First-principles data

Within ωB97M-V//ωB97X-D3(BJ), the gas-phase dissociative ionization e⁻ + ClCO → CCl⁺ + O + 2 e⁻ (remark: not checked against measurements) is found to have a thermochemical threshold energy at 0 K of 16.03 eV. Within ωB97M-V//ωB97X-D3(BJ), the gas-phase dissociative ionization e⁻ + Mo(NtBu)2(NH2) → Mo(NtBu)2⁺ + NH2 + 2 e⁻ (remark: not checked against measurements) is found to have a thermochemical threshold energy at 0 K of 10.33 eV. the gas-phase dissociative electron attachment e⁻ + Sn(O)Me → SnO⁻ + CH3 was studied in B2GP-PLYP-D3(BJ)//ωB97X-D3(BJ) (remark: not checked against measurements), where its thermochemical threshold energy at 0 K equals -0.38 eV. the gas-phase ion-pair formation e⁻ + VMe4 → VMe3⁺ (rearranged) + CH3⁻ + e⁻ was studied in r2SCAN-D4//ωB97X-D3(BJ) (remark: not checked against measurements), where its thermochemical threshold energy at 0 K equals 9.20 eV. the gas-phase dissociative ionization e⁻ + RuO2(OH)2 → RuO(OH)2 + O⁺ + 2 e⁻ was studied in CCSD(T)//ωB97X-D3(BJ) (remark: not checked against measurements; a large triples correction; a ground state's spin is unsure), where its thermochemical threshold energy at 0 K equals 17.89 eV. Within r2SCAN-D4//ωB97X-D3(BJ), Cl-atom loss on electron ionization of gaseous SiCl$_3$ (products: SiCl$_2$⁺ + Cl + 2 e⁻) (remark: not checked against measurements) is found to have a thermochemical threshold energy at 0 K of 12.47 eV. the electron-attachment-induced cleavage of vapor-phase ReO$_2$F$_3$ into neutral ReOF$_3$ and the atomic oxygen anion was studied in PBE0-D3(BJ)//ωB97X-D3(BJ) (remark: not checked against measurements), where its thermochemical threshold energy at 0 K equals 4.21 eV. Within B2GP-PLYP-D3(BJ)//ωB97X-D3(BJ), the gas-phase dissociative ionization e⁻ + SeCl(NH2) → Se(NH2) + Cl⁺ + 2 e⁻ (remark: not checked against measurements) is found to have a thermochemical threshold energy at 0 K of 15.37 eV. the electron-attachment-induced cleavage of vapor-phase MoO$_2$Br into neutral MoO$_2$ and the atomic bromine anion was studied in r2SCAN-D4//ωB97X-D3(BJ) (remark: not checked against measurements), where its thermochemical threshold energy at 0 K equals 0.71 eV. the gas-phase ion-pair formation e⁻ + tBuNH2 → CH3C(CH2)(CH3)NH2⁺ (rearranged) + H⁻ + e⁻ (parent molecule: tert-butylamine) was studied in ωB97M-V//ωB97X-D3(BJ) (remark: not checked against measurements), where its thermochemical threshold energy at 0 K equals 8.35 eV. the gas-phase reaction e + In(SiH$_3$) → SiH$_3$⁺ + In + 2e was studied in r2SCAN-D4//ωB97X-D3(BJ) (remark: not checked against measurements), where its thermochemical threshold energy at 0 K equals 10.26 eV. Within r2SCAN-D4//ωB97X-D3(BJ), the gas-phase dissociative ionization e⁻ + TeMe(SMe) → Te(SMe)⁺ + CH3 + 2 e⁻ (remark: not checked against measurements; a ground state's spin is unsure) is found to have a thermochemical threshold energy at 0 K of 10.01 eV. Within B2GP-PLYP-D3(BJ)//ωB97X-D3(BJ), the gas-phase dissociative electron attachment e⁻ + ZrMeCl2 → ZrMeCl + Cl⁻ (remark: not checked against measurements; a ground state's spin is unsure) is found to have a thermochemical threshold energy at 0 K of 1.92 eV. Within B2GP-PLYP-D3(BJ)//ωB97X-D3(BJ), the gas-phase dissociative electron attachment e⁻ + Ir(NMe2) → Ir⁻ + NMe2 (remark: not checked against measurements) is found to have a thermochemical threshold energy at 0 K of 1.44 eV. Within r2SCAN-D4//ωB97X-D3(BJ), the gas-phase dissociative ionization e⁻ + MeNH2 → CH2NH2⁺ + H + 2 e⁻ (parent molecule: methylamine) is found to have a thermochemical threshold energy at 0 K of 10.16 eV. Within r2SCAN-D4//ωB97X-D3(BJ), Ir(CO)⁻ formation from gaseous Ir(C$_2$H$_4$)(CO) by electron-induced dipolar dissociation with loss of C$_2$H$_4$⁺ (remark: not checked against measurements; includes a large, rough spin-orbit shift) is found to have a thermochemical threshold energy at 0 K of 10.68 eV. Within B2GP-PLYP-D3(BJ)//ωB97X-D3(BJ), the gas-phase dissociative ionization e⁻ + GeH3(NHMe) → GeH2(NHMe) + H⁺ + 2 e⁻ (remark: not checked against measurements) is found to have a thermochemical threshold energy at 0 K of 16.91 eV. Within CCSD(T)//ωB97X-D3(BJ), the gas-phase ion-pair formation e⁻ + SiH2MeCl → SiH2Me⁺ + Cl⁻ + e⁻ (remark: not checked against measurements) is found to have a thermochemical threshold energy at 0 K of 8.61 eV. Within PBE0-D3(BJ)//ωB97X-D3(BJ), dissociative electron attachment to gas-phase SiOCl(OH) producing SiOCl⁻ and OH (remark: not checked against measurements) is found to have a thermochemical threshold energy at 0 K of 2.03 eV. Within PBE0-D3(BJ)//ωB97X-D3(BJ), the gas-phase ion-pair formation e⁻ + MeSH → CH3⁺ + SH⁻ + e⁻ (parent molecule: methanethiol) (remark: not checked against measurements) is found to have a thermochemical threshold energy at 0 K of 10.91 eV. the gas-phase dissociative electron attachment e⁻ + SnMe3(NH2) → SnMe2(NH2)⁻ + CH3 was studied in CCSD(T)//ωB97X-D3(BJ) (remark: not checked against measurements), where its thermochemical threshold energy at 0 K equals 1.20 eV. Within PBE0-D3(BJ)//ωB97X-D3(BJ), the gas-phase dissociative electron attachment e⁻ + SiMe(OMe)3 → Si(OMe)3 + CH3⁻ (remark: not checked against measurements) is found to have a thermochemical threshold energy at 0 K of 4.07 eV. the gas-phase ion-pair formation e⁻ + VMe → V⁺ + CH3⁻ + e⁻ was studied in r2SCAN-D4//ωB97X-D3(BJ) (remark: not checked against measurements), where its thermochemical threshold energy at 0 K equals 9.24 eV. Within r2SCAN-D4//ωB97X-D3(BJ), the gas-phase dissociative electron attachment e⁻ + CoCp(CO) → Co(CO)⁻ + Cp (remark: not checked against measurements) is found to have a thermochemical threshold energy at 0 K of 2.87 eV. Within PBE0-D3(BJ)//ωB97X-D3(BJ), the gas-phase dissociative ionization e⁻ + TaMe5 → TaMe4⁺ + CH3 + 2 e⁻ (remark: not checked against measurements) is found to have a thermochemical threshold energy at 0 K of 7.91 eV. the gas-phase dissociative electron attachment e⁻ + Al(SH)2 → Al(SH) + SH⁻ was studied in r2SCAN-D4//ωB97X-D3(BJ) (remark: not checked against measurements), where its thermochemical threshold energy at 0 K equals 0.36 eV. Within B2GP-PLYP-D3(BJ)//ωB97X-D3(BJ), the gas-phase dissociative ionization e⁻ + MoCl5(NMe3) → MoCl5⁺ + NMe3 + 2 e⁻ (remark: not checked against measurements) is found to have a thermochemical threshold energy at 0 K of 9.90 eV. Within PBE0-D3(BJ)//ωB97X-D3(BJ), the electron-attachment-induced cleavage of vapor-phase WO$_2$I into neutral WOI and the atomic oxygen anion (remark: not checked against measurements) is found to have a thermochemical threshold energy at 0 K of 5.55 eV. the gas-phase dissociative electron attachment e⁻ + CuCp(NMe3) → Cu(NMe3) + Cp⁻ was studied in r2SCAN-D4//ωB97X-D3(BJ) (remark: not checked against measurements), where its thermochemical threshold energy at 0 K equals 1.49 eV. Within CCSD(T)//ωB97X-D3(BJ), the neutral F loss channel in DEA to gaseous CF$_3$CF$_2$CH$_3$ leaving CH$_3$CF$_2$CF$_2$⁻ as a loosely bound complex (parent molecule: 1,1,1,2,2-pentafluoropropane) (remark: not checked against measurements) is found to have a thermochemical threshold energy at 0 K of 3.85 eV. the gas-phase ion-pair formation e⁻ + TeCl(SMe) → Te(SMe)⁺ + Cl⁻ + e⁻ was studied in CCSD(T)//ωB97X-D3(BJ) (remark: not checked against measurements; a ground state's spin is unsure), where its thermochemical threshold energy at 0 K equals 7.25 eV. Br-atom loss on electron ionization of gaseous MnOBr (products: MnO⁺ + Br + 2 e⁻) was studied in CCSD(T)//ωB97X-D3(BJ) (remark: not checked against measurements), where its thermochemical threshold energy at 0 K equals 11.77 eV.